the ordered In0.2Ga0.8Sb(11-20) surface in R3m (8.8 Å film) was studied in PET-OMAD-S+D3(BJ) (machine-learned potential), where its specific surface energy equals 0.73 J/m2.
Within DFT (PBE), the (001) face of cesium tetrabromoaluminate (CsAlBr4) in Pnma (10.3 Å film) is found to have a specific surface energy of 0.03 J/m2.
Within DFT (PBE), the wurtzite indium nitride(11-20) surface in P63mc (7.2 Å film) is found to have a specific surface energy of 1.25 J/m2.
Within PET-MAD-S 1.6 (machine-learned potential), the NaCl-type tin selenide(001) surface (17.8 Å film) is found to have a specific surface energy of 0.11 J/m2.
the cubic scandium nitride(001) surface (6.8 Å film) was studied in DFT (PBE), where its specific surface energy equals 1.19 J/m2.
Within DFT (PBEsol), the (100) surface of SnGeO4 in Cmmm (9.7 Å film) is found to have a specific surface energy of 1.24 J/m2.
the wurtzite magnesium telluride(10-10) surface (8.0 Å film) was studied in WC (remark: doubtful: it includes the strain energy of another functional's geometry), where its specific surface energy equals 0.31 J/m2.
The (010) face of PZT 50/50 (Pb2ZrTiO6) in Amm2 (4.0 Å film) was studied in DFT (PBE), where its specific surface energy equals 0.88 J/m2.
Within SevenNet-l3i5 (machine-learned potential), the (001) face of osbornite (titanium nitride) (10.6 Å film) is found to have a specific surface energy of 1.68 J/m2.
the InGaNAs(11-20) surface in P3m1 (3.7 Å film) was studied in DFT (PBE), where its specific surface energy equals -0.13 J/m2.
The (11-20) face of MgZn2O3 (magnesium zinc oxide) in P3m1 (4.8 Å film) was studied in DFT (PBEsol), where its specific surface energy equals 1.19 J/m2.
The (001) face of CoPdSi2 (cobalt palladium silicide) in P21 (13.8 Å film) was studied in PET-OMat-S (machine-learned potential), where its specific surface energy equals 1.06 J/m2.
the m-hafnium oxide(001) surface (10.5 Å film) was studied in DFT (PBE) (remark: doubtful: the cells may differ in a second way, such as a distortion that only some of them made, so their differences needn't come from the stated change), where its specific surface energy equals 1.38 J/m2.
Within MACE-MPA-0 (machine-learned potential), the (010) face of MgFeF4 (magnesium iron fluoride) in Cmmm (3.4 Å film) is found to have a specific surface energy of 0.63 J/m2.
the TaNbAsP(010) surface in Imm2 (6.8 Å film) was studied in DFT (PBEsol) (remark: doubtful: it includes the strain energy of another functional's geometry), where its specific surface energy equals 2.67 J/m2.
Within DFT (PBEsol), the intermetallic MgSc2Al(110) surface in Fm-3m (7.3 Å film) is found to have a specific surface energy of 1.37 J/m2.
the ordered NiP0.5As0.5(010) surface in C2/m (3.5 Å film) was studied in DFT (PBEsol), where its specific surface energy equals 0.79 J/m2.
The (010) surface of AuCuSn2 in Imm2 (16.0 Å film) was studied in PW91 (remark: doubtful: it includes the strain energy of another functional's geometry), where its specific surface energy equals 1.06 J/m2.
Within PET-OMAD-S (machine-learned potential), the (110) face of TiTaSi4 (titanium tantalum silicide) in F222 (4.1 Å film) is found to have a specific surface energy of 2.00 J/m2.
the cotunnite-type zirconia(001) surface in Pnma (9.7 Å film) was studied in DFT (PBEsol), where its specific surface energy equals 1.21 J/m2. In the lab, ZrO2 (monoclinic, P21/c) shows a mean surface energy of 1.9 J/m² (surface enthalpy, derived from calorimetric data).
Within MACE-MPA-0+D3(BJ) (machine-learned potential), the rhombohedral lanthanum gallate(11-20) surface (8.3 Å film) is found to have a specific surface energy of 1.35 J/m2.
The (100) surface of FeB-type HfSi in Pnma (10.2 Å film) was studied in DFT (PBE) (remark: doubtful: it includes the strain energy of another functional's geometry), where its specific surface energy equals 2.46 J/m2.
Within WC, the (0001) surface of hcp Zn in P63/mmc (12.3 Å film) (remark: doubtful: it includes the strain energy of another functional's geometry) is found to have a specific surface energy of 0.47 J/m2. Experimentally, it has a surface energy of 0.4 J/m² (single crystal, (0001) face, 298 K, approximate value, cleavage).
Within RPBE, the intermetallic RuCoGaAl(110) surface in P4mm (8.4 Å film) (remark: doubtful: it includes the strain energy of another functional's geometry) is found to have a specific surface energy of 1.70 J/m2.
the intermetallic Li4Mg2AuGa(11-20) surface in R3m (9.2 Å film) was studied in RPBE+D3 (remark: doubtful: it includes the strain energy of another functional's geometry), where its specific surface energy equals 1.12 J/m2.
the AuCd-type MoPt(001) surface (19.7 Å film) was studied in PBE+rVV10L (remark: doubtful: it includes the strain energy of another functional's geometry), where its specific surface energy equals 2.56 J/m2.
Within PET-OMat-S (machine-learned potential), the (100) face of germanium diselenide (GeSe2) in Fdd2 (12.7 Å film) is found to have a specific surface energy of 0.25 J/m2.
Within r2SCAN meta-GGA, the Fe2P-type Pt2Ge(10-10) surface (17.8 Å film) (remark: doubtful: it includes the strain energy of another functional's geometry) is found to have a specific surface energy of 1.44 J/m2.
The (110) face of TiWSi4 (titanium tungsten silicide) in F222 (8.1 Å film) was studied in DFT (PBEsol), where its specific surface energy equals 2.63 J/m2.
the ordered NiSe0.5S0.5(11-20) surface in P-6m2 (7.1 Å film) was studied in DFT (PBEsol) (remark: doubtful: it includes the strain energy of another functional's geometry), where its specific surface energy equals 0.54 J/m2.
Within DFT (PBEsol), the (010) surface of InGa2As3 in Imm2 (18.7 Å film) (remark: doubtful: it includes the strain energy of another functional's geometry) is found to have a specific surface energy of 0.70 J/m2.
the hexagonal cesium cadmium bromide(10-10) surface (19.8 Å film) was studied in DFT (PBEsol), where its specific surface energy equals 0.08 J/m2.